| Crystal | Symmetry | System | Theory | Remark | Total spin moment m_s of the cell [Bohr magnetons] | Maximum spin magnetic moment on a single atom [Bohr magnetons] |
|---|---|---|---|---|---|---|
| AuLaO₂ | R-3m, No. 166 | Ni at the Au position (Ni_Au), with 25% nickel | PBEsol | - | 1 | 0.830 |
| CsAgO | I4/mmm | Pb substituting for Ag, 25% Pb | PBEsol | - | 1 | 0.198 |
| Mn₂Rb₃Cl₇ | I4/mmm, No. 139 | O at the Cl position (O_Cl) (site 3 of 3), with 7.14% oxygen | TPSS | doubtful | 1 | 4.434 |
| Si₃Ge₃N₈ | Pm, No. 6 | Al at the Ge position (Al_Ge) (site 3 of 3), with 16.7% aluminum | PBEsol | doubtful | 0.050 | 0.100 |
| Si₄N₄SO | Cm, No. 8 | neutral Si vacancy (V_Si) (4-fold site), calculated in a cell of 30 atoms | PBE | doubtful: the moment doesn't fit the electron count, so bands are partly filled on this k-mesh | 2.866 | 0.509 |
| GeSi₅N₈ | I-4, No. 82 | neutral Si vacancy (V_Si) (site 1 of 2), calculated in a cell of 28 atoms | LDA | - | 4 | 0.386 |
| α-germanium nitride | - | neutral Ge vacancy (V_Ge) (site 1 of 2), calculated in a cell of 28 atoms | mBJ | - | 4 | 0.889 |
| barium hexafluorogermanate (BaGeF₆) | R-3m, No. 166 | Al at the Ge position (Al_Ge), +1.6% (0001) epitaxial strain, dopant fraction 1/4 | PBE | - | 1 | 0.110 |